compound & space group & functional & remark & Sc$_2$Mg–Sc$_2$Li mixing energy (Cmcm endmembers as reference) [meV atom⁻¹] \\
\hline
Sc$_8$Li$_3$Mg & No. 8 & r²SCAN+D3(BJ) & doubtful: the cell and its end members may not have kept one structure & 6.445 \\